- NaCaF<sub>3</sub> in No. 194: HSE06 hybrid DFT net spin moment 0.00 μ_B/atom
- CClF<sub>3</sub> in No. 36: HSE06 hybrid DFT net spin moment 0.00 μ_B/atom
- K<sub>2</sub>Pb<sub>2</sub>Si<sub>2</sub>O<sub>7</sub> in No. 147: GGA-PBE net spin moment 0.00 μ_B/atom
- O3-NaTiO<sub>2</sub>: r2SCAN+rVV10 (remark: the magnetic order is undecided) net spin moment 0.00 μ_B/atom
- TiMo<sub>2</sub>C<sub>2</sub> in No. 166: GGA-PBEsol net spin moment 0.00 μ_B/atom
- Rb<sub>2</sub>CrF<sub>4</sub> in No. 123: HSE06 hybrid DFT net spin moment 0.00 μ_B/atom
- ordered Sr<sub>0.5</sub>Ca<sub>0.5</sub>F<sub>2</sub> in No. 62: r2SCAN meta-GGA net spin moment 0.00 μ_B/atom
- HfSn in P213: r2SCAN meta-GGA net spin moment 0.00 μ_B/atom
- LiV<sub>5</sub>O<sub>8</sub> in No. 53: r2SCAN meta-GGA net spin moment 0.00 μ_B/atom
- Ca<sub>2</sub>AlSi<sub>2</sub> in No. 127: r2SCAN meta-GGA net spin moment 0.00 μ_B/atom
- ScNi<sub>2</sub>CuAu<sub>2</sub> in No. 8: r2SCAN meta-GGA net spin moment 0.00 μ_B/atom
- LiAgIn<sub>2</sub>S<sub>4</sub> in No. 82: r2SCANh net spin moment 0.00 μ_B/atom
- KNiO(PO<sub>4</sub>) in No. 33: r2SCAN+U (remark: the magnetic order is undecided) net spin moment 0.00 μ_B/atom
- weberite-type Na<sub>2</sub>MgGaF<sub>7</sub>: r2SCAN meta-GGA net spin moment 0.00 μ_B/atom
- MgMn2O4 in I41/amd: r2SCAN+U net spin moment 0.00 μ_B/atom; vs lab value: MgMn2O4 (phase not stated): saturation moment per atom = 0.029 μB (4.2 K, approximate)
- β-NaN<sub>3</sub>: r2SCANh net spin moment 0.00 μ_B/atom
- Fe<sub>2</sub>ZnGa<sub>5</sub> in No. 58: r2SCAN meta-GGA (remark: the magnetic order is undecided) net spin moment 0.12 μ_B/atom
- LiGdBi in No. 62: r2SCAN+rVV10 net spin moment 2.67 μ_B/atom
- Ni<sub>7</sub>In<sub>2</sub>Si<sub>8</sub>O<sub>26</sub> in No. 1: r2SCAN+U (remark: the magnetic order is undecided) net spin moment 0.14 μ_B/atom
- YBi<sub>2</sub>O<sub>4</sub>Cl in No. 123: GGA-PBE net spin moment 0.00 μ_B/atom
- Cu<sub>2</sub>FeGeTe<sub>4</sub> in No. 121: r2SCAN meta-GGA net spin moment 0.00 μ_B/atom
- kesterite Na<sub>2</sub>ZnSnS<sub>4</sub>: r2SCAN meta-GGA net spin moment 0.00 μ_B/atom
- CsSbTeO<sub>6</sub> in No. 74: GGA-PBE net spin moment 0.00 μ_B/atom
- NiMnS<sub>2</sub> in No. 166: r2SCAN meta-GGA net spin moment 0.75 μ_B/atom